DFT results

formula, case, method, result
product complex of the gas-phase silylation Mo(N(CH3)2)4 + Si2H6 → Mo(N(CH3)2)3(SiH3) + SiH3N(CH3)2, singlet, ωB97X-V, interatomic distance R(Mo-N) for the bond cleaved during the reaction 2.31 angstrom; Mayer bond index of the Mo-N bond that the reaction cleaves 0.35; Si···Si separation for the bond broken by the reaction 5.03 angstrom; Mayer BO for the Si-Si bond that undergoes cleavage 0.00; d(Mo–Si) for the bond formed by the reaction 2.53 angstrom; Mo-Si MBO (bond formed on reaction) 0.98
the gas-phase reaction Mo(N(CH3)2)4 + C6H5OH → Mo(OC6H5)(N(CH3)2)3 + HN(CH3)2, "second reactant: a molecular model of a phenolic hydroxyl; surface modeled: an oxidised carbon mask, or a resist", ωB97X-D3(BJ), length of the reacting Mo–N bond in the first reactant 1.93 angstrom; Mayer bond order in reactant 1 of the Mo–N bond involved in the reaction 0.96; Hirshfeld atomic charge on molybdenum in reactant 1 0.64 e; H–O interatomic distance for the bond undergoing reaction in the second reactant 0.96 angstrom; H–O Mayer bond order in the second reactant (reacting bond) 0.96
transition state of the gas-phase ligand exchange Mo((CH3)3CN)2(N(CH3)2)2 + AlH3 → MoH((CH3)3CN)2(N(CH3)2) + AlH2(N(CH3)2), "singlet path, step 2 of 2", ωB97X-V, interatomic distance R(Mo-N) for the bond cleaved during the reaction 2.33 angstrom; Mayer bond index of the Mo-N bond that the reaction cleaves 0.39; interatomic distance R(Al-H) for the bond cleaved during the reaction 2.08 angstrom; Mayer bond index of the Al-H bond that the reaction cleaves 0.21; d(Mo–H) for the bond formed by the reaction 1.75 angstrom; Mo-H MBO (bond formed on reaction) 0.73
the product complex of the gas-phase reaction Mo(N(CH3)2)4 + Si(NH2)4 → Mo(NHSi(NH2)3)(N(CH3)2)3 + HN(CH3)2, singlet; second reactant: a molecular model of an amino group; surface modeled: silicon nitride, ωB97X-D3(BJ), interatomic distance R(Mo-N) for the bond cleaved during the reaction 4.00 angstrom; Mayer bond index of the Mo-N bond that the reaction cleaves 0.02; interatomic distance R(H-N) for the bond cleaved during the reaction 3.16 angstrom; Mayer bond index of the H-N bond that the reaction cleaves 0.00; d(Mo–N) for the bond formed by the reaction 2.02 angstrom; Mo-N MBO (bond formed on reaction) 0.81